DFT results

r²SCAN+rVV10//rev-vdW-DF2 gives the reaction CCCC* → CCC* + C* on Si-terminated NbSi2(10-12) (remark: not checked against measurements; the surface itself rearranges) a reaction energy (each species adsorbed separately) of 0.53 eV. ωB97M-V//ωB97X-D3(BJ) predicts that an intermediate complex in the gas-phase oxidative addition reaction of Ni(PF3)3 with HI yielding NiHI(PF3)3 (2S+1 = 1, both reactant-side and product-side bonds present) (remark: not checked against measurements) has an enthalpy at 298 K relative to the separated reactants of -53.6 kJ/mol. r²SCAN+rVV10 predicts that wurtzite GaN containing 16.7 at.% indium relative to total cations ((0001)-oriented film at +3% biaxial strain, single Ga40In8N48 special quasirandom structure, monodomain) (remark: not checked against measurements) has an elastic constant C11 of 284 GPa, an elastic constant C12 of 91 GPa, an elastic constant C13 of 88 GPa, an elastic constant C33 of 304 GPa and an elastic constant C44 of 90 GPa. a collision-limit estimate on ωB97M(2)//PBE0-D3(BJ) gives the gas-phase reaction CH3I → CH3 + I (remark: not checked against measurements) a log10 of an upper bound on the high-pressure rate constant in s⁻¹ (200 °C) of -9.6, a log10 of an upper bound on the high-pressure rate constant in s⁻¹ (300 °C) of -5.0 and a log10 of an upper bound on the high-pressure rate constant in s⁻¹ (400 °C) of -1.8. r²SCAN+rVV10 gives the band of the bend of OH bonded to two Al (the highest in wavenumber of 3 such; 8 modes per cell) at the reacting site before the step O-H* + MoOCl4 → O-MoOCl3* + HCl on hydroxyl-terminated α-Al2O3(0001) (15.3 μ-OH/nm²) (A_cell = 1.4 nm²) (remark: such values missed their lab check in r2SCAN+rVV10; less sure, as it couples to atoms that were held) a harmonic wavenumber (intensity-weighted mean) of 917 cm-1 and a harmonic wavenumber with D in place of H of 692 cm-1. PBEsol (partly with r²SCAN force constants) + T-matrix and Boltzmann transport gives the Zn_C defect in zinc blende SiC (1×10²⁰ cm⁻³ defects in the +4 charge state, Zn displaced on relaxation into an interstitial–vacancy-like pair, without phonon–carrier scattering) (remark: the same calculation in r2SCAN missed its lab check on dopants that give free carriers; the defect's scattering is probably a little low; may not be converged in the phonon mesh; from a small supercell, whose images affect the defect strongly) a lattice thermal conductivity at 200 K of 204 W/(m K), a lattice thermal conductivity at 400 K of 125 W/(m K) and a lattice thermal conductivity at 600 K of 92.9 W/(m K). ωB97M-V//ωB97X-D3(BJ) gives the electron-attachment-induced fragmentation of vapor-phase TeHCl into TeCl⁻ and neutral H (remark: not checked against measurements) a thermochemical threshold energy at 0 K of 0.24 eV. HSE06-D3(BJ)//r²SCAN+rVV10 predicts that the etch reaction MgCl2(s) + 2 H(Me2amd)(g) → Mg(Me2amd)2(g) + 2 HCl(g) (Me2amd = N,N'-dimethylacetamidinate) of MgCl2 in its bulk form (space group R-3m) (remark: only r2SCAN+rVV10 has a lab check's verdict) has an overall reaction energy per atom removed of 3.39 eV. rev-vdW-DF2//r²SCAN+rVV10 predicts that the reaction Si2H5* → SiH2* + SiH3* (decomposition of an adsorbed fragment; the group's SiH3 moves to a surface Si atom that is three or more bonds from its site, and its Si atom bonds to a surface Si atom that is two bonds from its site) at the two atoms of one dimer (Si-Si2H5 and Si-H) on clean Si(001)-(2×1) apart from the reaction site (lateral cell area of 2.36 nm²) (remark: r2SCAN+rVV10 missed its lab check on barriers; a state with two lone dangling bonds may have a lower, spin-polarized form; other bonds change too) has an activation barrier of 1.42 eV and a reverse barrier of 1.82 eV. r²SCAN+rVV10 gives one He atom in non-crystalline sp² BN (in the ring of 7 B and 7 N forming one cell's limiting constriction, whose centre lies 1.7 Å from the nearest atom of the undistorted network, shortest contact 2.19 Å for He···N) (remark: not checked against measurements; the glass is a bond-switching model) a barrier to permeation (highest point of the easiest path through the glass, relative to the free gas) of 1.04 eV, a barrier to diffusion (highest point of the easiest path through the glass, relative to the lowest site) of 1.10 eV and a zero-point correction to the barrier to permeation of 0.06 eV. LAK on r²SCAN geometries predicts that a Ga atom (bonded to 4 O; 3.46 Å from the defect) at an O vacancy holding two H (charge 0; as two H on metals; the missing O was bonded to 3 Ga; nearest metals Ga at 1.8 Å, Ga at 1.8 Å, Ga at 2.5 Å, Ga at 3.1 Å and Ga at 3.5 Å) in non-crystalline Ga2O3 (remark: such values missed their lab check; a learned potential made the glass) has a quadrupole coupling C_Q of ⁷¹Ga of 14.3 MHz. transition-state theory on HSE06-D3(BJ)//r²SCAN+rVV10 with a ωB97M-V cluster correction gives the reaction O-H* + InCl3 → O-InCl2* + HCl (first ligand exchange) on α-cristobalite SiO2(101) surface with 4.9 single silanol groups/nm² (lateral cell size 1.63 nm²) (remark: r2SCAN+rVV10 missed its lab check on barriers; the products lie above the transition state) a log10 of the rate constant of crossing the barrier in s⁻¹ (from the adsorbed state, 100 °C) of 2.7, a log10 of the rate constant of crossing the barrier in s⁻¹ (from the adsorbed state, 200 °C) of 4.7, a log10 of the rate constant of crossing the barrier in s⁻¹ (from the adsorbed state, 300 °C) of 5.9 and a log10 of the rate constant of crossing the barrier in s⁻¹ (from the adsorbed state, 400 °C) of 6.8.